Calculations on Co1 Mg1 O6 Ti2 [R3] (+3.6% axial strain along [1-100] at fixed cross-section) with RPBE yield a magnetization M of 0.30 Bohr magnetons per atom.
With PBE, we obtain for Bi4O4TeSe [Cmmm] (remark: doubtful: the gap is so narrow that the bands may be crossed or inverted) a calculated band-gap energy of 0.13 eV.